Compound & System & Theory & Remark & Result \\
\hline
α-cristobalite SiO2(101) surface with 4.9 single silanol groups per nm² & N atom (in C4H13MoN2; bonded to 2 C and Mo; N-C 1.46 Å, N-Mo 1.90 Å) of the adsorbed product of the step O-Mo(NMe2)3* → O-MoH(NMe2)2* + MeN=CH2 (earlier: Mo(NMe2)4 binds at O-H and loses NMe2 as HNMe2), coverage 0.61 per nm² & PBEsol ΔSCF on r2SCAN+rVV10 geometries & its lab check passed, but had no case like this; not fully relaxed in its magnetic state; the product may have lower forms & E_B(N 1s) (adsorbate-free surface E_vac = 0, calibrated to one experimental line) 404.33 eV \\
NH2/NH-terminated β-Si3N4(0001) with 6.0 NH2 nm⁻² and 6.0 NH nm⁻² & surface N atom (bonded to H and Si, and to W of the adsorbate; accepting an H bond from N, donating an H bond to N; level with the adsorbate-free surface's top heavy atom) beside the adsorbed product of the step N-H* + W(NtBu)2(NMe2)2 → N-W(NtBu)2(NMe2)* + HNMe2, coverage 0.67 per nm² & HSE06 ΔSCF on r2SCAN+rVV10 geometries & its lab check passed, but had no case like this; the product may have lower forms & E_B(N 1s) (adsorbate-free surface E_vac = 0, calibrated to one experimental line) 400.95 eV; N 1s binding energy shift relative to the substrate peak 0.51 eV \\